{"formula": "amorphous InGaZnO4 of low density (5.53 g/cm³)", "case": "O atom (neighbours Ga at 1.81 Å (which has 4 O), Zn at 1.90 Å (4 O), Zn at 1.93 Å (4 O); 3.65 Å from the defect) at an O vacancy holding one H (charge 0; as H on metal; the missing O was bonded to 1 In, 2 Ga and 1 Zn; nearest metals Ga at 1.8 Å, In at 2.5 Å, Ga at 2.6 Å, Zn at 2.6 Å and Zn at 3.3 Å)", "xc": "LAK on r²SCAN geometries", "remark": "a learned potential made the glass; it may ionize in a larger cell; this form is never the stable one in HSE06", "spin-up minus spin-down s-electron count in the atomic PAW sphere [electrons]": 0.007, "p-projected spin density integrated over the atomic PAW sphere [electrons]": 0.050}